When Ba2HfTe2S2 (I4/mmm) is calculated with r2SCAN+rVV10, the ω_max is 431 1/cm, the highest zone-centre LO frequency is 377 1/cm, the phonon band centre is 128 1/cm, the ΘD from the first moment of the phonon DOS is 245 K, the maximum phonon gap is 96 1/cm and the zero-point energy (ZPE) is 23.7 meV per atom.
We ran r2SCAN on PbO2 (C2/m) (remark: may be too low, without LO-TO splitting) and found that its ω_max is 647 1/cm.